Compound	Symmetry	Theory	Nearest-neighbour bond length d(Ti–Fe) [Å]	Nearest-neighbour bond length d(Ti–Sn) [Å]
hexagonal Ti₆FeSn₂	P-62m	r2SCAN	2.42	2.86